a-InGaZnO4 obtained at a quenching rate of 3 K ps⁻¹, O atom (bonded to 2 In, 1 Ga and 1 Zn; 3.57 Å from the defect) at interstitial H (charge -1; as a hydroxyl; nearest metals Ga at 2.6 Å, Ga at 2.6 Å, Zn at 3.1 Å, Zn at 3.1 Å and Zn at 3.2 Å) | LAK on r²SCAN geometries (remark: such values missed their lab check; a learned potential made the glass; metals trap two of the electrons, and in HSE06 such forms are almost never as stable as charge +1; includes a lasting rearrangement of the glass) | oxygen-17 quadrupolar coupling C_Q: 2.14 MHz